## Nb2W2S7Se (P3m1)
DFT (LDA) results
remark: doubtful: the average over energy may be far from the value at the Fermi level itself, and can even change the other way
density of electronic states g(E) within roughly 0.4 eV on either side of the Fermi level: 0.365 states/eV per atom

## WZrS3Se (P3m1), Zr_W^0, 24-atom cell
r²SCAN+D3(BJ) results
remark: doubtful: the average over energy may be far from the value at the Fermi level itself, and can even change the other way
density of electronic states g(E) within roughly 0.4 eV on either side of the Fermi level: 0.382 states/eV per atom

## CoAl intermetallic (R-3m), Fe_Co, 1 in 16
optB88-vdW results
density of electronic states g(E) within roughly 0.4 eV on either side of the Fermi level: 0.937 states/eV per atom
spin polarisation in the vicinity of the Fermi level: -24.44 %
net magnetic moment of the simulation cell (spin only): 9.899 μB
maximum local spin moment: 2.018 μB

## zirconium molybdenum sulfide (ZrMoS4) (R3m), Ta_Zr, 1 in 4
rev-vdW-DF2 results
remark: doubtful
density of electronic states g(E) within roughly 0.4 eV on either side of the Fermi level: 0.282 states/eV per atom

## CsCl-type AlRh, Pt_Rh, 12.5% Pt
DFT-r2SCAN results
remark: doubtful
density of electronic states g(E) within roughly 0.4 eV on either side of the Fermi level: 0.363 states/eV per atom

## Zr2AlRu3 (P-3m1)
DFT-PBEsol results
density of electronic states g(E) within roughly 0.4 eV on either side of the Fermi level: 0.378 states/eV per atom
Voigt–Reuss–Hill shear modulus: 93.31 GPa
isotropic Young's modulus in the Voigt–Reuss–Hill (VRH) scheme: 243.3 GPa
largest normal-mode wavenumber at the simulation cell's Brillouin-zone center: 289.1 1/cm
ħω_p (directional average): 4.269 eV
basal-plane Drude plasma energy ħω_p: 3.937 eV

## TaMoCN (P3m1)
PW91 results
density of electronic states g(E) within roughly 0.4 eV on either side of the Fermi level: 0.347 states/eV per atom

## L10 PtMn
DFT-PBE results
density of electronic states g(E) within roughly 0.4 eV on either side of the Fermi level: 0.523 states/eV per atom
maximum local spin moment: 3.636 μB
lab value: ordered moment = 4.3 μB (for Mn, neutron diffraction)

## palladium nickel germanide (PdNiGe) (P4/nmm)
DFT-PBE results
density of electronic states g(E) within roughly 0.4 eV on either side of the Fermi level: 0.227 states/eV per atom

## WC-type TaN, H_i^0, 36-atom cell
BLYP results
density of electronic states g(E) within roughly 0.4 eV on either side of the Fermi level: 0.067 states/eV per atom

## Si2CGe (R3m), Sb substituting for Si (3-fold site), 7.14% Sb
GFN1-xTB (tight binding) results
density of electronic states g(E) within roughly 0.4 eV on either side of the Fermi level: 0.132 states/eV per atom

## bcc Au
MS2 results
density of electronic states g(E) within roughly 0.4 eV on either side of the Fermi level: 0.283 states/eV per atom